| compound | symmetry | case | method | remark | result | experiment |
|---|---|---|---|---|---|---|
| Pd2SO | Fmmm | - | DFT-r2SCAN | - | volume 15.5 Å^3/atom | - |
| Sc4As3S | Cmmm | (001)-plane biaxial strain: +1% | PET-MAD-S 1.6 (machine-learned potential) | without LO-TO splitting | highest phonon wavenumber at q = 0 (without LO–TO splitting) 255 cm⁻¹ | - |
| beryllium phosphide | P6_3/mmc | - | DFT-r2SCAN | - | crystallographic density Dx 2.163 g cm⁻³; average nearest-neighbor distance ⟨dNN⟩ 2.146 Å; cell length a 3.598 Å; unit-cell parameter c 12.18 Å; d_avg (P site to first-shell neighbours) 2.191 Å | Be3P2 (Mn2O3 type, Ia-3): density = 2.234 g/cm³ |
| Pt2ZrS4Se2 | Cm | - | DFT-HSE06 | doubtful: the cells may differ in a second way, such as a distortion that only some of them made, so their differences needn't come from the stated change | computed electronic band gap 1.43 eV | - |